First-principles data

Task: estimate the r2SCAN meta-GGA result for Hf₈N₄TiZr₃ (C2/m).
Answer: mean distance from Ti to its 2 nearest neighbours 2.139 Å and mean distance from Zr to its 2 nearest neighbours 2.274 Å